Calculated properties

Calculations on a surface Ga atom (bonded to 3 As, and to C of the adsorbate; 0.7 Å below the adsorbate-free surface's top heavy atom) beside intact adsorbed CO on clean In0.5Ga0.5As(110) (0.69 nm⁻² coverage) with r2SCAN+rVV10 (remark: the alloy is an ordered stand-in) yield a shortest Ga–As bond of 2.44 angstrom, a length of the longest gallium–arsenic bond of 2.47 angstrom and a gallium–carbon bond distance to the adsorbate of 2.19 angstrom.